Simulation summary

Formula, Space group, System, Theory, Mean transverse strain [%]
RhCo3Al4, "P4/mmm, #123", uniaxial strain ε = +2.25% along [001], DFT-r2SCAN, -0.630
Ta2WB6, "R-3m, #166", uniaxial strain ε = +2% along [11-20], DFT-r2SCAN, -0.588
SrFeCr2O8, "P-3m1, #164", uniaxial strain ε = -1% along [11-20], DFT-r2SCAN, 0.371
Sb2Te3 (antimony telluride), "P-3m1, #164", uniaxial strain ε = +2% along [1-100], HSE06+D3, -0.492
Zr2TiSn2Se10, "P3m1, #156", uniaxial strain ε = -2.4% along [1-100], HSE06+D3, 0.515
4H-zinc sulfide, -, uniaxial strain ε = +2% along [0001], DFT-PBEsol, -0.481
MnAl (manganese aluminum), "P4/mmm, #123", uniaxial strain ε = -2.25% along [001], DFT-PBEsol, 0.798
CuInSn2O6, R3, -1.5% uniaxial strain along [0001], DFT-r2SCAN, 0.317
NbMoSe4, P-3m1, -2% uniaxial strain along [11-20], r2SCAN+D3(BJ), 0.416
Ti2S3, R-3, -1.5% uniaxial strain along [11-20], DFT-r2SCAN, 0.345
Ti8Al4CN3, P-3m1, -3% uniaxial strain along [1-100], DFT-r2SCAN, 0.609
VCu2Ge, "I4/mmm, #139", uniaxial strain ε = -2% along [110], DFT-r2SCAN, 0.588
ZnO (zinc oxide), "P3m1, #156", uniaxial strain ε = +1.2% along [11-20], DFT-r2SCAN, -0.472
CaAuAs, "P-6m2, #187", uniaxial strain ε = +2.4% along [1-100], DFT-r2SCAN, -0.778
TaW4MoAs6, P3m1, -1.6% uniaxial strain along [0001], DFT-r2SCAN, 0.944
CsKTeSe, "P3m1, #156", uniaxial strain ε = -1.2% along [11-20], DFT-HSE06, 0.456
Y3Pd2Al7, "R-3m, #166", uniaxial strain ε = +2% along [0001], DFT-r2SCAN, -0.476
YNiCuZn, "R3m, #160", uniaxial strain ε = +1% along [11-20], DFT-r2SCAN, -0.344
Mg2Zn3S2Te3, "R3m, #160", uniaxial strain ε = -2% along [1-100], DFT-HSE06, 0.597
Mg2Ag3Cd3, "P-6m2, #187", uniaxial strain ε = +1.6% along [1-100], DFT-r2SCAN, -0.418
hexagonal Sb2Te, "P-3m1, #164", uniaxial strain ε = -3% along [11-20], r2SCAN+D3(BJ), 1.212
Sn2TiO4, "P4_2/mbc, #135", uniaxial strain ε = +1.5% along [110], DFT-r2SCAN, -0.283
Ta5Nb, P-3m1, -1.5% uniaxial strain along [0001], DFT-r2SCAN, 0.509
NaMgSb, P4/nmm, -2% uniaxial strain along [110], DFT-PBEsol, 0.648